DFT results

monoclinic Pu3CdK2O12 (P2/c) / DFT (r2SCAN) / effective density of states in the valence band at 300 K 1.2e+21 cm^-3 / spacing between the uppermost valence band and the next one of like spin 0.00 eV / energy offset to the valence-band maximum of the other spin channel 0.31 eV
triclinic Co(C2H8N2)(C2O4) (P-1) / r2SCAN+rVV10 / effective density of states in the valence band at 300 K 3e+21 cm^-3 / spacing between the uppermost valence band and the next one of like spin 0.03 eV
Rb3Cr2NpSe6 (C2/m) / r2SCAN+rVV10 / effective density of states in the valence band at 300 K 2.5e+20 cm^-3 / spacing between the uppermost valence band and the next one of like spin 0.21 eV / energy offset to the valence-band maximum of the other spin channel 1.10 eV
monoclinic MoTaCrO6 (C2/c) / r2SCAN+U / effective density of states in the valence band at 300 K 1.3e+20 cm^-3 / spacing between the uppermost valence band and the next one of like spin 0.04 eV / energy offset to the valence-band maximum of the other spin channel 1.65 eV
monoclinic CoHoB5O10 (P21/c) / r2SCAN+U / effective density of states in the valence band at 300 K 1.8e+21 cm^-3 / spacing between the uppermost valence band and the next one of like spin 0.00 eV / energy offset to the valence-band maximum of the other spin channel 0.09 eV
orthorhombic CoLi4F6 (Cmcm) / r2SCAN+U / effective density of states in the valence band at 300 K 1.4e+21 cm^-3 / spacing between the uppermost valence band and the next one of like spin 0.00 eV / energy offset to the valence-band maximum of the other spin channel 1.02 eV
TlAmBr3 (Cmcm) / r2SCAN+rVV10 / effective density of states in the valence band at 300 K 6.9e+20 cm^-3 / spacing between the uppermost valence band and the next one of like spin 0.00 eV
rhombohedral AgK6F12 (R-3) / DFT (r2SCAN) / effective density of states in the valence band at 300 K 1.6e+21 cm^-3 / spacing between the uppermost valence band and the next one of like spin 0.00 eV / energy offset to the valence-band maximum of the other spin channel 0.98 eV
monoclinic VMnTlCl6 (C2) / r2SCAN+U+rVV10 / effective density of states in the valence band at 300 K 8.4e+19 cm^-3 / spacing between the uppermost valence band and the next one of like spin 0.09 eV / energy offset to the valence-band maximum of the other spin channel 0.48 eV
monoclinic Ti2HgBr6 (C2/m) / r2SCAN+U+rVV10 / effective density of states in the valence band at 300 K 2.6e+19 cm^-3 / spacing between the uppermost valence band and the next one of like spin 0.21 eV / energy offset to the valence-band maximum of the other spin channel 0.05 eV
triclinic C5H10Cl3MoO2 (P-1) / r2SCAN+rVV10 / effective density of states in the valence band at 300 K 7.3e+20 cm^-3 / spacing between the uppermost valence band and the next one of like spin 0.01 eV / energy offset to the valence-band maximum of the other spin channel 1.43 eV
La3EuO4Cl4 (Pmm2) / DFT (r2SCAN) / effective density of states in the valence band at 300 K 1.1e+20 cm^-3 / spacing between the uppermost valence band and the next one of like spin 0.03 eV / energy offset to the valence-band maximum of the other spin channel 0.34 eV
CsRbV2Cl8 (R-3) / r2SCAN+U+rVV10 / effective density of states in the valence band at 300 K 8.4e+20 cm^-3 / spacing between the uppermost valence band and the next one of like spin 0.00 eV / energy offset to the valence-band maximum of the other spin channel 1.75 eV
cubic Cr4AlAgTe8 (F-43m) / r2SCAN+rVV10 / effective density of states in the valence band at 300 K 5.8e+19 cm^-3 / spacing between the uppermost valence band and the next one of like spin 0.00 eV / energy offset to the valence-band maximum of the other spin channel 0.00 eV
orthorhombic PuHg3O2F6 (Cmmm) / r2SCAN+rVV10 / effective density of states in the valence band at 300 K 1.7e+20 cm^-3 / spacing between the uppermost valence band and the next one of like spin 0.03 eV / energy offset to the valence-band maximum of the other spin channel 0.00 eV
orthorhombic BiEuBa2Na3Sb2 (Amm2) / r2SCAN+rVV10 / effective density of states in the valence band at 300 K 3.3e+20 cm^-3 / spacing between the uppermost valence band and the next one of like spin 0.00 eV / energy offset to the valence-band maximum of the other spin channel 0.84 eV
monoclinic KAmN4H8 (C2/c) / DFT (r2SCAN) / effective density of states in the valence band at 300 K 3e+20 cm^-3 / spacing between the uppermost valence band and the next one of like spin 0.07 eV / energy offset to the valence-band maximum of the other spin channel 1.75 eV
In2CrSnBr6 (P-1) / r2SCAN+U+rVV10 / effective density of states in the valence band at 300 K 2.4e+20 cm^-3 / spacing between the uppermost valence band and the next one of like spin 0.10 eV / energy offset to the valence-band maximum of the other spin channel 0.21 eV
triclinic C12H12Br4CuN2 (P-1) / r2SCAN+rVV10 / effective density of states in the valence band at 300 K 5e+20 cm^-3 / spacing between the uppermost valence band and the next one of like spin 0.68 eV / energy offset to the valence-band maximum of the other spin channel 0.64 eV
monoclinic Cr2CoBaO8 (C2/m) / r2SCAN+U / effective density of states in the valence band at 300 K 7.6e+19 cm^-3 / spacing between the uppermost valence band and the next one of like spin 0.22 eV / energy offset to the valence-band maximum of the other spin channel 0.65 eV
MnV5(PO4)6 (P1) / r2SCAN+U / effective density of states in the valence band at 300 K 1.2e+21 cm^-3 / spacing between the uppermost valence band and the next one of like spin 0.01 eV / energy offset to the valence-band maximum of the other spin channel 0.20 eV
triclinic Np4LiO12 (P-1) / DFT (r2SCAN) / effective density of states in the valence band at 300 K 1.1e+21 cm^-3 / spacing between the uppermost valence band and the next one of like spin 0.15 eV / energy offset to the valence-band maximum of the other spin channel 0.62 eV
triclinic C14H12CoN8 (P-1) / r2SCAN+rVV10 / effective density of states in the valence band at 300 K 4.7e+20 cm^-3 / spacing between the uppermost valence band and the next one of like spin 0.04 eV / energy offset to the valence-band maximum of the other spin channel 0.08 eV
monoclinic VLa2CaO6 (P21/c) / r2SCAN+U / effective density of states in the valence band at 300 K 2.6e+20 cm^-3 / spacing between the uppermost valence band and the next one of like spin 0.00 eV / energy offset to the valence-band maximum of the other spin channel 1.54 eV
trigonal RuKIO6 (P312) / DFT (r2SCAN) / effective density of states in the valence band at 300 K 8.7e+19 cm^-3 / spacing between the uppermost valence band and the next one of like spin 2.30 eV / energy offset to the valence-band maximum of the other spin channel 0.75 eV
rhombohedral SnMn2MgO6 (R3) / r2SCAN+U / effective density of states in the valence band at 300 K 9.3e+19 cm^-3 / spacing between the uppermost valence band and the next one of like spin 0.21 eV / energy offset to the valence-band maximum of the other spin channel 2.00 eV
rhombohedral V2NaCsBr8 (R-3) / r2SCAN+U+rVV10 / effective density of states in the valence band at 300 K 7.8e+20 cm^-3 / spacing between the uppermost valence band and the next one of like spin 0.00 eV / energy offset to the valence-band maximum of the other spin channel 1.12 eV
monoclinic MnRb3Cl6 (P21/c) / r2SCAN+U+rVV10 / effective density of states in the valence band at 300 K 4.2e+20 cm^-3 / spacing between the uppermost valence band and the next one of like spin 0.00 eV / energy offset to the valence-band maximum of the other spin channel 0.60 eV
monoclinic BiY2Rb2O6 (C2/m) / DFT (r2SCAN) / effective density of states in the valence band at 300 K 8.1e+20 cm^-3 / spacing between the uppermost valence band and the next one of like spin 1.36 eV / energy offset to the valence-band maximum of the other spin channel 1.32 eV
monoclinic GdAt2Cl (C2/m) / r2SCAN+rVV10 / effective density of states in the valence band at 300 K 2.9e+19 cm^-3 / spacing between the uppermost valence band and the next one of like spin 0.42 eV
rhombohedral Rb2NbI6O18 (R-3) / DFT (r2SCAN) / effective density of states in the valence band at 300 K 5.6e+20 cm^-3 / spacing between the uppermost valence band and the next one of like spin 2.87 eV / energy offset to the valence-band maximum of the other spin channel 2.90 eV
triclinic Mo4Eu2O15 (P-1) / DFT (r2SCAN) / effective density of states in the valence band at 300 K 8.1e+20 cm^-3 / spacing between the uppermost valence band and the next one of like spin 0.00 eV / energy offset to the valence-band maximum of the other spin channel 0.09 eV